First-principles data

initial complex formed between GaF3 and PH3 in the gas phase before protolytic cleavage to Ga(PH2)F2 and HF, 2S+1 = 1 by ωB97X-D3(BJ) → Ga-F bond length (bond that breaks during the reaction) 1.76 angstrom, Mayer bond index of the Ga-F bond that the reaction cleaves 0.96, H-P bond length (bond that breaks during the reaction) 1.41 angstrom, Mayer bond index of the H-P bond that the reaction cleaves 0.96, Ga–P separation for the bond created by the reaction 2.46 angstrom, Mayer bond order of the Ga–P bond formed in the reaction 0.52